Relaxed structures from a DFT study of Cu on Ga's site at the Ga core of the 30° Shockley partial in GaSb (F-43m)

They can include metastable forms and reference structures, such as a clean host or a free molecule. Learned potentials proposed many of the starting structures, and made any amorphous part.

The defect in the dipole's cell (CuGa287Sb288, charge -2), relaxed in r2SCAN:
576
Lattice="23.1983 -21.2788 1.0439 21.9976 21.2788 -0.9209 0 0 17.3492" pbc="T T T"
Sb 13.519 10.192 -0.398
Ga 31.078 11.061 -0.312
Sb 18.609 6.637 -0.199
Sb 26.135 6.617 -0.164
Ga 21.12 7.512 -0.163
Ga 28.631 7.496 -0.222
Sb 28.595 10.149 -0.226
Sb 21.088 10.166 -0.177
Ga 23.595 11.044 -0.17
Ga 16.049 11.062 -0.245
Sb 16.073 13.718 -0.225
Ga 26.092 14.584 -0.162
Sb 23.715 3.079 -0.078
Ga 18.678 3.985 -0.127
Ga 26.211 3.963 -0.107
Sb 23.593 13.701 -0.133
Ga 18.591 14.599 -0.139
Sb 26.119 17.241 -0.084
Sb 18.655 17.257 -0.062
Ga 21.172 18.146 -0.024
Ga 23.836 0.426 0.051
Ga 16.464 0.452 0.058
Sb 14.02 -0.48 0.15
Ga 14.037 -3.143 0.305
Ga 29.07 -3.106 0.255
Sb 34.253 -3.863 0.405
Ga 11.611 -6.828 0.503
Ga 34.229 -6.544 0.509
Sb 11.629 -4.214 0.51
Sb 9.08 -7.585 0.642
Ga 6.606 -3.133 0.774
Ga 36.838 -3.062 0.882
Sb 6.649 -0.454 0.937
Ga 4.211 0.476 1.049
Sb 44.589 -0.463 1.185
Ga 42.106 0.434 1.236
Sb 4.565 3.119 1.306
Sb 36.955 -0.405 1.397
Ga 7.12 3.991 1.374
Sb 7.181 6.652 1.477
Ga 37.321 4.049 1.626
Sb 37.353 6.689 1.663
Ga 9.719 7.509 1.689
Ga 12.264 11.112 1.746
Sb 12.363 3.048 1.831
Sb 34.837 3.205 1.826
Ga 32.365 7.56 1.801
Sb 32.343 10.2 1.83
Ga 14.87 3.982 1.948
Sb 14.815 6.64 1.859
Sb 29.892 6.626 1.938
Sb 17.317 10.171 1.935
Sb 10.368 -0.673 2.006
Ga 29.959 3.967 2.003
Sb 22.379 6.621 2.015
Ga 17.337 7.517 1.958
Ga 24.881 7.499 2.006
Sb 24.846 10.153 1.994
Ga 27.344 11.032 1.952
Ga 19.831 11.053 1.991
Sb 19.844 13.71 2.029
Sb 27.334 13.684 1.986
Sb 32.53 -0.447 2.13
Sb 19.947 3.088 2.066
Sb 27.471 3.08 2.066
Ga 22.451 3.967 2.077
Ga 22.352 14.593 2.05
Sb 22.403 17.25 2.136
Ga 24.907 18.146 2.115
Sb 25.137 -0.459 2.211
Ga 20.102 0.44 2.241
Ga 27.633 0.425 2.167
Sb 17.613 -0.45 2.288
Ga 12.737 0.441 2.263
Sb 20.26 -18.175 2.385
Ga 22.759 -17.273 2.351
Sb 22.832 -14.616 2.431
Ga 25.342 -13.728 2.441
Ga 22.831 -6.644 2.439
Sb 22.77 -3.99 2.37
Ga 17.754 -3.103 2.395
Ga 25.275 -3.112 2.373
Ga 17.848 -13.715 2.497
Sb 17.853 -11.063 2.523
Sb 25.37 -11.07 2.471
Ga 20.35 -10.18 2.474
Ga 27.886 -10.187 2.516
Sb 20.329 -7.526 2.456
Sb 27.883 -7.528 2.489
Ga 15.314 -6.662 2.538
Sb 15.273 -4.007 2.483
Sb 30.363 -3.979 2.469
Ga 32.887 -3.07 2.506
Ga 30.403 -6.639 2.565
Ga 10.337 -3.263 2.616
Sb 32.947 -11.09 2.679
Ga 12.851 -10.223 2.664
Sb 12.835 -7.58 2.696
Sb 35.485 -7.491 2.726
Ga 34.834 0.681 2.652
Ga 7.827 -6.716 2.828
Sb 7.843 -4.073 2.888
Ga 38.025 -6.649 2.978
Ga 8.11 0.454 2.996
Sb 38.069 -3.99 3.071
Ga 40.617 -3.138 3.169
Sb 3.047 -0.462 3.223
Ga 0.57 0.448 3.288
Sb 40.891 -0.478 3.404
Ga 38.417 0.377 3.504
Sb 8.433 3.07 3.529
Sb 38.54 3.075 3.739
Ga 11 3.89 3.922
Sb 10.998 6.58 3.891
Ga 36.114 7.553 3.851
Sb 13.52 10.186 3.947
Ga 33.635 4.157 3.986
Sb 33.593 6.768 3.981
Ga 13.519 7.509 4.002
Ga 31.095 11.051 4.024
Sb 18.605 6.623 4.142
Ga 28.641 7.509 4.113
Sb 28.601 10.162 4.111
Ga 16.047 11.063 4.09
Sb 16.062 13.725 4.123
Sb 16.155 3.091 4.16
Sb 31.216 3.08 4.158
Ga 18.673 3.97 4.216
Ga 26.213 3.963 4.23
Sb 26.146 6.619 4.171
Ga 21.116 7.506 4.176
Sb 21.092 10.161 4.16
Ga 23.598 11.045 4.167
Sb 23.608 13.703 4.204
Ga 18.586 14.595 4.202
Ga 26.11 14.59 4.173
Ga 31.292 0.394 4.312
Sb 23.719 3.083 4.257
Sb 18.641 17.252 4.302
Sb 26.16 17.251 4.25
Ga 21.157 18.144 4.322
Sb 21.398 -0.453 4.396
Sb 28.815 -0.462 4.392
Ga 16.296 0.447 4.427
Ga 23.887 0.431 4.373
Sb 23.996 -18.166 4.514
Ga 26.516 -17.264 4.527
Ga 21.509 -3.106 4.528
Sb 13.794 -0.475 4.545
Ga 19.02 -17.281 4.574
Sb 19.083 -14.621 4.647
Sb 26.595 -14.607 4.614
Ga 21.581 -13.73 4.609
Sb 21.599 -11.071 4.639
Ga 24.106 -10.187 4.636
Sb 24.091 -7.53 4.617
Ga 26.603 -6.653 4.643
Ga 19.076 -6.647 4.626
Sb 19.017 -3.993 4.561
Sb 26.549 -3.998 4.564
Ga 14.01 -3.124 4.646
Ga 29.063 -3.109 4.604
Ga 29.119 -13.723 4.679
Sb 29.16 -11.059 4.7
Ga 16.605 -10.185 4.703
Sb 16.582 -7.535 4.691
Sb 14.119 -11.09 4.799
Ga 31.688 -10.173 4.822
Sb 31.705 -7.498 4.764
Ga 11.547 -6.652 4.85
Sb 34.252 -3.879 4.765
Ga 34.233 -6.563 4.863
Sb 11.523 -3.981 4.863
Sb 9.073 -7.578 4.98
Ga 6.669 -3.145 5.105
Ga 36.83 -3.093 5.247
Sb 6.915 -0.478 5.213
Ga 34.907 0.684 5.168
Ga 4.412 0.449 5.34
Sb 44.506 -0.464 5.558
Ga 42.022 0.436 5.644
Sb 4.593 3.108 5.633
Sb 37.19 -0.472 5.703
Ga 7.135 3.982 5.693
Sb 7.192 6.646 5.802
Ga 37.35 4.046 5.927
Sb 37.364 6.688 5.996
Ga 9.725 7.506 6.021
Sb 34.878 3.186 6.077
Ga 12.262 11.109 6.089
Sb 12.323 3.029 6.188
Sb 14.801 6.622 6.204
Ga 32.359 7.566 6.185
Sb 32.341 10.205 6.188
Ga 14.85 3.957 6.293
Ga 29.95 3.971 6.307
Sb 29.885 6.629 6.277
Ga 17.326 7.506 6.292
Ga 24.884 7.498 6.339
Sb 17.313 10.163 6.267
Sb 24.845 10.151 6.332
Ga 19.83 11.045 6.325
Ga 27.343 11.028 6.292
Sb 27.328 13.679 6.332
Sb 32.755 -0.391 6.418
Sb 19.953 3.088 6.404
Sb 27.463 3.08 6.407
Ga 22.455 3.968 6.415
Sb 22.381 6.621 6.351
Sb 19.847 13.702 6.363
Ga 22.356 14.591 6.379
Ga 24.917 18.151 6.437
Ga 20.129 0.44 6.539
Sb 22.414 17.248 6.465
Sb 17.647 -0.455 6.559
Sb 25.103 -0.462 6.577
Ga 27.586 0.424 6.554
Sb 20.244 -18.174 6.732
Ga 22.75 -17.273 6.696
Sb 22.766 -3.992 6.71
Ga 17.756 -3.107 6.719
Ga 25.27 -3.115 6.712
Sb 22.825 -14.615 6.772
Ga 17.855 -13.713 6.831
Ga 25.335 -13.721 6.781
Sb 25.37 -11.063 6.809
Ga 20.351 -10.18 6.814
Sb 20.326 -7.526 6.799
Sb 27.892 -7.518 6.826
Ga 22.828 -6.647 6.78
Sb 15.276 -4.012 6.803
Sb 30.386 -3.958 6.806
Ga 12.569 0.425 6.764
Sb 17.854 -11.061 6.863
Ga 27.889 -10.178 6.857
Ga 15.32 -6.666 6.862
Ga 30.415 -6.624 6.908
Ga 32.914 -3.03 6.868
Sb 32.947 -11.094 7.019
Ga 12.85 -10.226 6.965
Sb 12.839 -7.585 6.96
Sb 35.476 -7.494 7.083
Ga 10.306 -3.258 7.143
Ga 7.82 -6.727 7.174
Ga 38.013 -6.65 7.336
Sb 7.819 -4.086 7.263
Sb 38.04 -3.991 7.445
Ga 40.584 -3.129 7.527
Sb 3.102 -0.456 7.484
Ga 7.937 0.479 7.502
Ga 0.621 0.447 7.572
Sb 10.291 -0.666 7.755
Sb 40.76 -0.461 7.807
Sb 8.393 3.091 7.886
Ga 38.263 0.461 7.979
Sb 38.509 3.127 8.097
Sb 10.986 6.586 8.234
Ga 36.112 7.558 8.185
Ga 10.977 3.902 8.272
Ga 33.653 3.994 8.305
Sb 33.628 6.656 8.307
Ga 13.511 7.513 8.341
Sb 13.518 10.187 8.288
Sb 28.595 10.15 8.449
Ga 16.048 11.057 8.422
Ga 31.077 11.062 8.363
Sb 16.173 3.09 8.497
Sb 31.185 3.105 8.486
Ga 18.678 3.985 8.549
Sb 18.608 6.637 8.479
Sb 26.134 6.617 8.512
Ga 21.12 7.512 8.513
Ga 28.63 7.497 8.454
Sb 21.088 10.166 8.501
Ga 23.594 11.044 8.505
Sb 16.069 13.712 8.46
Sb 23.592 13.7 8.545
Ga 18.588 14.597 8.529
Ga 26.091 14.584 8.513
Ga 31.43 0.457 8.577
Sb 23.715 3.079 8.597
Ga 26.21 3.963 8.57
Sb 26.119 17.241 8.594
Sb 18.651 17.252 8.633
Ga 21.168 18.143 8.649
Sb 21.345 -0.454 8.747
Sb 28.925 -0.454 8.691
Ga 23.837 0.426 8.727
Ga 16.464 0.452 8.733
Sb 24.006 -18.167 8.844
Sb 14.02 -0.48 8.825
Ga 19.013 -17.281 8.925
Ga 26.526 -17.268 8.853
Sb 26.6 -14.61 8.942
Sb 19.003 -3.99 8.901
Sb 26.554 -3.99 8.896
Ga 21.499 -3.106 8.866
Ga 29.069 -3.107 8.938
Sb 19.077 -14.619 8.989
Ga 21.576 -13.73 8.95
Ga 29.125 -13.734 9.01
Sb 21.602 -11.071 8.977
Sb 29.16 -11.068 9.036
Ga 16.593 -10.189 9.041
Ga 24.107 -10.185 8.975
Sb 16.567 -7.535 9.032
Sb 24.096 -7.528 8.953
Ga 19.062 -6.645 8.966
Ga 26.608 -6.647 8.978
Ga 14.037 -3.143 8.98
Sb 14.096 -11.069 9.135
Sb 31.7 -7.498 9.108
Sb 34.236 -3.868 9.129
Ga 31.685 -10.173 9.161
Ga 11.61 -6.827 9.178
Ga 34.224 -6.551 9.22
Sb 11.629 -4.213 9.186
Sb 9.08 -7.584 9.317
Ga 6.606 -3.133 9.451
Sb 6.649 -0.454 9.612
Ga 36.815 -3.087 9.656
Ga 4.209 0.476 9.725
Sb 44.583 -0.466 9.863
Ga 42.098 0.427 9.948
Sb 4.564 3.118 9.982
Ga 7.119 3.99 10.05
Sb 36.957 -0.426 10.124
Sb 7.18 6.651 10.152
Ga 37.319 4.043 10.31
Sb 37.353 6.685 10.336
Ga 9.716 7.51 10.365
Ga 12.259 11.125 10.426
Sb 12.362 3.049 10.506
Sb 34.838 3.191 10.504
Sb 14.814 6.642 10.537
Ga 32.366 7.558 10.474
Sb 32.343 10.199 10.502
Ga 14.87 3.983 10.623
Sb 29.892 6.627 10.612
Ga 17.333 7.526 10.632
Sb 17.31 10.182 10.612
Ga 27.343 11.033 10.627
Sb 10.368 -0.673 10.682
Sb 19.947 3.09 10.742
Sb 27.471 3.079 10.741
Ga 29.959 3.969 10.681
Sb 22.378 6.622 10.691
Ga 24.881 7.5 10.681
Sb 24.844 10.154 10.67
Ga 19.826 11.06 10.665
Sb 19.833 13.715 10.708
Sb 27.333 13.685 10.661
Ga 22.342 14.594 10.723
Sb 32.541 -0.472 10.817
Ga 27.636 0.423 10.846
Ga 22.451 3.968 10.753
Sb 22.394 17.251 10.814
Ga 24.899 18.145 10.79
Sb 25.139 -0.459 10.885
Ga 12.736 0.442 10.938
Ga 20.102 0.441 10.917
Ga 22.755 -17.277 11.029
Sb 22.771 -3.99 11.043
Ga 25.275 -3.112 11.046
Sb 17.613 -0.449 10.963
Sb 20.256 -18.179 11.068
Sb 22.829 -14.619 11.107
Ga 25.339 -13.731 11.116
Sb 25.367 -11.073 11.146
Ga 20.35 -10.18 11.149
Sb 20.329 -7.526 11.13
Ga 22.831 -6.645 11.113
Sb 30.356 -3.981 11.141
Ga 17.755 -3.103 11.07
Ga 17.847 -13.716 11.174
Sb 17.853 -11.064 11.197
Ga 27.881 -10.189 11.192
Sb 27.876 -7.532 11.163
Ga 15.315 -6.662 11.212
Ga 30.392 -6.639 11.249
Sb 15.274 -4.007 11.157
Ga 12.851 -10.223 11.337
Ga 10.337 -3.263 11.292
Ga 32.884 -3.101 11.271
Sb 32.946 -11.091 11.359
Sb 12.836 -7.58 11.37
Sb 35.488 -7.482 11.424
Ga 34.831 0.677 11.373
Ga 7.826 -6.716 11.504
Ga 38.024 -6.589 11.641
Sb 7.842 -4.072 11.564
Ga 8.11 0.454 11.671
Ga 40.532 -3.165 11.836
Sb 37.984 -3.963 11.868
Sb 3.044 -0.464 11.897
Ga 0.566 0.444 11.967
Sb 40.863 -0.499 12.091
Sb 8.432 3.07 12.204
Ga 38.392 0.372 12.268
Sb 38.541 3.077 12.419
Ga 36.114 7.556 12.524
Ga 10.999 3.893 12.597
Sb 10.997 6.582 12.567
Sb 13.519 10.194 12.623
Ga 33.637 4.158 12.658
Sb 33.594 6.769 12.653
Ga 13.517 7.518 12.678
Ga 31.096 11.05 12.697
Sb 16.154 3.093 12.836
Sb 31.218 3.08 12.831
Sb 18.601 6.631 12.816
Sb 26.146 6.619 12.846
Ga 28.641 7.51 12.787
Sb 21.086 10.166 12.835
Sb 28.601 10.162 12.785
Ga 23.594 11.048 12.842
Ga 16.041 11.091 12.766
Sb 16.04 13.75 12.8
Ga 26.105 14.59 12.848
Sb 23.72 3.083 12.931
Ga 18.671 3.976 12.89
Ga 26.214 3.962 12.904
Ga 21.113 7.511 12.851
Sb 23.601 13.705 12.878
Ga 18.563 14.611 12.877
Sb 26.155 17.251 12.925
Ga 23.887 0.431 13.047
Ga 31.302 0.395 12.987
Sb 18.609 17.267 12.974
Ga 21.129 18.14 12.994
Sb 21.399 -0.453 13.071
Sb 28.823 -0.464 13.066
Ga 16.296 0.448 13.102
Sb 23.993 -18.17 13.19
Ga 26.512 -17.267 13.202
Sb 19.02 -3.992 13.236
Sb 26.545 -3.998 13.238
Ga 21.512 -3.106 13.202
Sb 13.794 -0.474 13.219
Ga 19.014 -17.275 13.255
Sb 19.085 -14.617 13.324
Sb 26.592 -14.611 13.289
Ga 21.581 -13.727 13.285
Sb 21.6 -11.069 13.315
Ga 24.105 -10.186 13.311
Sb 24.09 -7.53 13.292
Ga 26.602 -6.653 13.317
Ga 19.077 -6.646 13.301
Ga 14.011 -3.124 13.321
Ga 29.057 -3.113 13.276
Ga 29.114 -13.725 13.353
Sb 29.155 -11.064 13.374
Ga 16.605 -10.183 13.377
Sb 16.584 -7.533 13.366
Sb 31.705 -7.5 13.435
Sb 34.36 -3.83 13.427
Sb 14.12 -11.088 13.471
Ga 31.679 -10.169 13.497
Ga 11.548 -6.653 13.524
Ga 34.206 -6.488 13.528
Sb 11.524 -3.981 13.538
Sb 9.074 -7.579 13.654
Ga 6.665 -3.145 13.78
Cu 36.784 -3.089 13.917
Sb 6.915 -0.478 13.887
Ga 34.963 0.684 13.891
Ga 4.411 0.448 14.014
Sb 44.501 -0.468 14.234
Ga 42.012 0.421 14.319
Sb 4.592 3.107 14.307
Sb 37.165 -0.59 14.398
Ga 7.134 3.983 14.368
Sb 7.192 6.647 14.476
Ga 37.35 4.059 14.599
Sb 37.364 6.697 14.67
Ga 9.724 7.513 14.695
Sb 34.878 3.197 14.753
Ga 12.26 11.14 14.757
Sb 12.323 3.031 14.862
Sb 14.801 6.626 14.878
Ga 32.36 7.566 14.857
Sb 17.307 10.174 14.94
Sb 32.342 10.205 14.861
Ga 14.85 3.96 14.968
Ga 29.951 3.972 14.978
Sb 22.381 6.622 15.024
Sb 29.886 6.63 14.951
Ga 17.324 7.516 14.967
Ga 24.883 7.499 15.013
Sb 24.843 10.152 15.005
Ga 27.342 11.028 14.966
Ga 19.825 11.053 15.001
Sb 19.838 13.71 15.033
Sb 27.327 13.679 15.005
Sb 32.766 -0.393 15.083
Sb 19.953 3.09 15.076
Sb 27.465 3.079 15.081
Ga 22.455 3.969 15.089
Ga 22.348 14.593 15.055
Sb 22.404 17.251 15.134
Ga 24.91 18.151 15.112
Sb 17.647 -0.454 15.233
Ga 20.129 0.441 15.212
Ga 27.587 0.423 15.223
Sb 25.104 -0.462 15.251
Sb 20.241 -18.182 15.405
Ga 22.743 -17.275 15.37
Sb 22.824 -14.616 15.446
Sb 22.768 -3.992 15.387
Ga 17.758 -3.107 15.394
Ga 25.271 -3.114 15.387
Ga 12.569 0.426 15.438
Ga 17.854 -13.706 15.505
Ga 25.333 -13.722 15.456
Sb 17.856 -11.056 15.538
Sb 25.369 -11.064 15.484
Ga 20.353 -10.177 15.489
Ga 27.886 -10.179 15.53
Sb 20.327 -7.524 15.475
Sb 27.89 -7.519 15.501
Ga 15.321 -6.665 15.537
Ga 22.829 -6.645 15.455
Sb 15.277 -4.011 15.477
Sb 30.38 -3.956 15.476
Ga 32.917 -3.05 15.464
Ga 12.851 -10.227 15.639
Sb 12.84 -7.585 15.635
Ga 30.411 -6.62 15.57
Sb 32.951 -11.088 15.689
Sb 35.489 -7.467 15.726
Ga 7.819 -6.728 15.847
Ga 10.306 -3.258 15.817
Sb 7.818 -4.087 15.937
Ga 38.017 -6.566 16.023
Sb 37.983 -3.919 15.99
Ga 40.519 -3.141 16.208
Sb 3.103 -0.456 16.158
Ga 0.623 0.446 16.24
Ga 7.937 0.48 16.176
Sb 10.291 -0.665 16.429
Sb 40.738 -0.462 16.479
Ga 38.238 0.491 16.556
Sb 8.393 3.092 16.56
Sb 38.512 3.143 16.768
Ga 10.977 3.903 16.946
Sb 10.987 6.588 16.907
Ga 36.112 7.562 16.859
Ga 33.651 4.003 16.972
Sb 33.628 6.662 16.984
Ga 13.512 7.517 17.014
Ga 31.425 0.458 17.218
Sb 16.174 3.09 17.17
Sb 31.185 3.107 17.158
Sb 21.344 -0.454 17.421
Sb 28.923 -0.453 17.364
Sb 24.007 -18.168 17.516
Ga 26.525 -17.267 17.526
Ga 21.499 -3.106 17.541
Ga 19.014 -17.273 17.593
Sb 26.601 -14.61 17.616
Ga 21.578 -13.726 17.624
Sb 24.098 -7.527 17.629
Ga 19.062 -6.644 17.641
Sb 19.004 -3.989 17.576
Sb 26.554 -3.989 17.576
Sb 19.08 -14.613 17.662
Ga 29.126 -13.732 17.683
Sb 21.603 -11.068 17.652
Sb 29.162 -11.066 17.708
Ga 16.594 -10.187 17.716
Ga 24.109 -10.183 17.65
Sb 16.567 -7.534 17.707
Ga 26.61 -6.646 17.652
Sb 14.096 -11.066 17.811
Ga 31.687 -10.169 17.828
Sb 31.704 -7.494 17.771
